Simulation summary

Within r2SCAN meta-GGA, Zr3NbRu2 (P4/mmm) is found to have a DOS(EF) of 0.64 per eV per atom.